Simulation summary

A Ga atom (bonded to 4 O at 1.85 to 1.88 Å) (the lower in coupling of 2 such) in underdense amorphous InGaZnO4 of density 4.75 g/cm³ (defect-free, quenched sample 6) was studied in HSE06 on r2SCAN geometries (remark: such values missed their lab check; a learned potential made the glass), where its nuclear quadrupole coupling constant C_Q of ⁷¹Ga equals 10.4 MHz.

A Ga atom (bonded to 4 O; 3.47 Å from the defect) at an O vacancy (charge +2; the missing O was bonded to 2 Ga; nearest metals Ga at 2.4 Å, Ga at 2.7 Å, Ga at 3.0 Å, Ga at 3.3 Å and Ga at 3.5 Å) in amorphous Ga2O3 was studied in HSE06 on r2SCAN geometries (remark: such values missed their lab check; a learned potential made the glass), where its nuclear quadrupole coupling constant C_Q of ⁷¹Ga equals -13.1 MHz.